Simulation summary

B19 PdTi (0 0 1) by r²SCAN -> work function Φ 4.4 eV
Heusler NbNi2Sn (1 1 1), without spin polarization by LDA -> work function Φ 5.0 eV
In2O7V2 (space group Fd-3m, No. 227) by r²SCAN+U -> max. atomic moment 0.82 Bohr magnetons, μ_0M_s 0.20 T, energy gain of the FM state over the most stable alternative spin configuration 3 meV per magnetic atom
Mg4MnPd15 (space group P4/mmm) by r²SCAN -> B_0 146 GPa